When gaseous Ni(OH)(hfac)⁻ (doublet, anion of: (hexafluoroacetylacetonato)(hydroxo)nickel) is calculated with ωB97X-D3(BJ), the shortest center-to-ligand Ni-O distance is 1.857 Å, the longest Ni–O distance from the central atom to a ligand is 2.018 Å, the smallest O–Ni–O valence angle is 89 deg and the largest angle subtended at Ni by two O atoms is 136 deg.